According to HSEsol, NaLi2GaP2 (space group I-42d) has a theoretical energy gap of 2.15 eV.
According to GW (G0W0 from r2SCAN), SiO2 (space group I-43m) has a theoretical energy gap of 9.85 eV. In experiments on SiO2 (phase not stated), the band gap is 9.0 eV (300 K).
According to r2SCAN+U, rhombohedral Ni3PdO4 (space group R-3m) has a theoretical energy gap of 1.25 eV.
At the r²SCAN level, monoclinic Cu2Ga4Te7 (space group C2) shows a theoretical energy gap of 0.89 eV. Measurements on Cu2Ga4Te7 (sphalerite, F-43m) find an optical gap of 1.04 eV (300 K, absorption).
According to HSE, rhombohedral KMgI3 (space group R-3) has a theoretical energy gap of 4.58 eV.
According to HSE, monoclinic MgAl2H8 (space group P2) has a theoretical energy gap of 4.76 eV.
According to r²SCAN, orthorhombic NaMgBi (space group Pnma) has a theoretical energy gap of 0.62 eV.
According to HSE, monoclinic NbBr4 (space group C2/m) has a theoretical energy gap of 1.83 eV.